Simulation summary

gas-phase reaction SiCl(NH2)3 → Si(NH2)3 + Cl | PBE0-D3(BJ) | bond dissociation enthalpy (BDE) at 298 K: 487.2 kJ mol⁻¹ | reaction entropy at 298 K and 1 bar: 143 J/(mol K)
gas-phase reaction WF6(NH3) → WF6 + NH3 | ωB97M-V//PBE0-D3(BJ) (remark: this method missed its lab check) | bond dissociation enthalpy (BDE) at 298 K: 46.8 kJ mol⁻¹ | ΔG_rxn at 298 K and 1 bar: 6 kJ mol⁻¹ | ΔG_rxn at 500 K and 1 bar: -22 kJ mol⁻¹ | ΔG_rxn at 700 K and 1 bar: -50 kJ mol⁻¹
the gas-phase reaction AsEt3 → AsEt2 + Et | PBE0-D3(BJ) | bond dissociation enthalpy (BDE) at 298 K: 252.0 kJ mol⁻¹ | reaction entropy at 298 K and 1 bar: 196 J/(mol K)
gas-phase reaction SiMe3(GeH3) → SiMe3 + GeH3 | PBE0-D3(BJ) | bond dissociation enthalpy (BDE) at 298 K: 306.7 kJ mol⁻¹ | reaction entropy at 298 K and 1 bar: 164 J/(mol K)
the gas-phase reaction Pt(C5Me5)2 → Pt(C5Me5) + C5Me5 | PBE0-D3(BJ) (remark: not checked against measurements) | bond dissociation enthalpy (BDE) at 298 K: 323.0 kJ mol⁻¹ | reaction entropy at 298 K and 1 bar: 248 J/(mol K)
gas-phase reaction LuBr3 → LuBr2 + Br | CCSD(T)//PBE0-D3(BJ) (remark: not checked against measurements) | bond dissociation enthalpy (BDE) at 298 K: 438.9 kJ mol⁻¹
gas-phase reaction Mg(acac)2(CO) → Mg(acac)2 + CO, acac: acetylacetonato | ωB97M-V//PBE0-D3(BJ) (remark: not checked against measurements; a ligand is only loosely held) | bond dissociation enthalpy (BDE) at 298 K: 9.4 kJ mol⁻¹ | ΔG_rxn at 298 K and 1 bar: -23 kJ mol⁻¹ | ΔG_rxn at 500 K and 1 bar: -48 kJ mol⁻¹ | ΔG_rxn at 700 K and 1 bar: -73 kJ mol⁻¹
the gas-phase reaction SnH2(NCMe) → SnH2 + MeCN, NCMe: acetonitrile | PBE0-D3(BJ) (remark: not checked against measurements) | bond dissociation enthalpy (BDE) at 298 K: 61.9 kJ mol⁻¹ | reaction entropy at 298 K and 1 bar: 119 J/(mol K)
gas-phase reaction Ru(EtCp)(dmpd) → Ru(dmpd) + EtCp, dmpd: 2,4-dimethylpentadienyl | ωB97M(2)//PBE0-D3(BJ) (remark: not checked against measurements; far from the other functionals) | bond dissociation enthalpy (BDE) at 298 K: 578.1 kJ mol⁻¹
the gas-phase reaction AlCl2(NEt2) → AlCl2 + NEt2 | CCSD(T)//PBE0-D3(BJ) (remark: not checked against measurements) | bond dissociation enthalpy (BDE) at 298 K: 391.7 kJ mol⁻¹
gas-phase reaction HfEt(OMe)3 → HfEt(OMe)2 + OMe | ωB97M-V//PBE0-D3(BJ) (remark: not checked against measurements) | bond dissociation enthalpy (BDE) at 298 K: 511.3 kJ mol⁻¹ | ΔG_rxn at 298 K and 1 bar: 457 kJ mol⁻¹ | ΔG_rxn at 500 K and 1 bar: 417 kJ mol⁻¹ | ΔG_rxn at 700 K and 1 bar: 378 kJ mol⁻¹
the gas-phase reaction Ti(iBu)(OMe)3 → Ti(OMe)3 + iBu | CCSD(T)//PBE0-D3(BJ) | bond dissociation enthalpy (BDE) at 298 K: 236.9 kJ mol⁻¹
gas-phase reaction La(OMe)3 → La(OMe)2 + OMe | r²SCAN-D4//PBE0-D3(BJ) (remark: not checked against measurements) | bond dissociation enthalpy (BDE) at 298 K: 423.6 kJ mol⁻¹
gas-phase reaction LaCl2(OiPr) → LaCl2 + OiPr | ωB97M-V//PBE0-D3(BJ) (remark: not checked against measurements) | bond dissociation enthalpy (BDE) at 298 K: 501.8 kJ mol⁻¹ | ΔG_rxn at 298 K and 1 bar: 455 kJ mol⁻¹ | ΔG_rxn at 500 K and 1 bar: 419 kJ mol⁻¹ | ΔG_rxn at 700 K and 1 bar: 383 kJ mol⁻¹
gas-phase reaction BCl3(NMe3) → BCl3 + NMe3 | CCSD(T)//PBE0-D3(BJ) | bond dissociation enthalpy (BDE) at 298 K: 137.2 kJ mol⁻¹
gas-phase reaction Nb(NtBu)Me3 → Nb(NtBu)Me2 + Me | r²SCAN-D4//PBE0-D3(BJ) (remark: not checked against measurements) | bond dissociation enthalpy (BDE) at 298 K: 287.8 kJ mol⁻¹
gas-phase reaction WO2Cl2 → WOCl2 + O | CCSD(T)//PBE0-D3(BJ) (remark: not checked against measurements; a ground state's spin is unsure) | bond dissociation enthalpy (BDE) at 298 K: 681.8 kJ mol⁻¹
gas-phase reaction WO2(OtBu)2 → WO2(OtBu) + OtBu | r²SCAN-D4//PBE0-D3(BJ) (remark: not checked against measurements) | bond dissociation enthalpy (BDE) at 298 K: 451.4 kJ mol⁻¹
gas-phase reaction WCl3(OH)3 → WCl2(OH)3 + Cl | r²SCAN-D4//PBE0-D3(BJ) | bond dissociation enthalpy (BDE) at 298 K: 271.0 kJ mol⁻¹
the gas-phase reaction BMe3(NH2Me) → BMe3 + MeNH2 | r²SCAN-D4//PBE0-D3(BJ) (remark: this method missed its lab check) | bond dissociation enthalpy (BDE) at 298 K: 73.4 kJ mol⁻¹
gas-phase reaction AsCl2(SH) → AsCl2 + SH | r²SCAN-D4//PBE0-D3(BJ) (remark: not checked against measurements) | bond dissociation enthalpy (BDE) at 298 K: 240.4 kJ mol⁻¹
gas-phase reaction Ru(CO)4(OH2) → Ru(CO)3(OH2) + CO | CCSD(T)//PBE0-D3(BJ) | bond dissociation enthalpy (BDE) at 298 K: 90.7 kJ mol⁻¹
gas-phase reaction MoCp2H2 → MoCp2H + H | CCSD(T)//PBE0-D3(BJ) (remark: not checked against measurements) | bond dissociation enthalpy (BDE) at 298 K: 288.7 kJ mol⁻¹
gas-phase reaction ZrCp(NEtMe)3 → ZrCp(NEtMe)2 + NEtMe | ωB97M-V//PBE0-D3(BJ) (remark: not checked against measurements) | bond dissociation enthalpy (BDE) at 298 K: 340.6 kJ mol⁻¹ | ΔG_rxn at 298 K and 1 bar: 280 kJ mol⁻¹ | ΔG_rxn at 500 K and 1 bar: 238 kJ mol⁻¹ | ΔG_rxn at 700 K and 1 bar: 197 kJ mol⁻¹
gas-phase reaction WCl4(OH)2 → WCl3(OH)2 + Cl | ωB97M-V//PBE0-D3(BJ) | bond dissociation enthalpy (BDE) at 298 K: 204.0 kJ mol⁻¹ | ΔG_rxn at 298 K and 1 bar: 159 kJ mol⁻¹ | ΔG_rxn at 500 K and 1 bar: 129 kJ mol⁻¹ | ΔG_rxn at 700 K and 1 bar: 99 kJ mol⁻¹
the gas-phase reaction TiCl3(hmds) → TiCl3 + hmds, hmds: bis(trimethylsilyl)amido | CCSD(T)//PBE0-D3(BJ) (remark: not checked against measurements) | bond dissociation enthalpy (BDE) at 298 K: 385.7 kJ mol⁻¹
the gas-phase reaction Ge(SiH3)Cl3 → Ge(SiH3)Cl2 + Cl | PBE0-D3(BJ) | bond dissociation enthalpy (BDE) at 298 K: 372.1 kJ mol⁻¹ | reaction entropy at 298 K and 1 bar: 150 J/(mol K)
gas-phase reaction SbCl2I → SbCl2 + I | ωB97M-V//PBE0-D3(BJ) | bond dissociation enthalpy (BDE) at 298 K: 194.0 kJ mol⁻¹ | ΔG_rxn at 298 K and 1 bar: 157 kJ mol⁻¹ | ΔG_rxn at 500 K and 1 bar: 130 kJ mol⁻¹ | ΔG_rxn at 700 K and 1 bar: 104 kJ mol⁻¹
the gas-phase reaction Ru(dmp)2 → Ru(dmp) + dmp, dmp: 3-dimethylaminopropyl | ωB97M(2)//PBE0-D3(BJ) (remark: not checked against measurements; far from the other functionals; a ground state's spin is unsure) | bond dissociation enthalpy (BDE) at 298 K: 413.3 kJ mol⁻¹
gas-phase reaction InMe2F → InMe2 + F | CCSD(T)//PBE0-D3(BJ) (remark: not checked against measurements) | bond dissociation enthalpy (BDE) at 298 K: 505.7 kJ mol⁻¹
gas-phase reaction SeMe(iBu) → SeMe + iBu | PBE0-D3(BJ) | bond dissociation enthalpy (BDE) at 298 K: 254.0 kJ mol⁻¹ | reaction entropy at 298 K and 1 bar: 175 J/(mol K)
gas-phase reaction SbEt2 → SbEt + Et | CCSD(T)//PBE0-D3(BJ) | bond dissociation enthalpy (BDE) at 298 K: 208.9 kJ mol⁻¹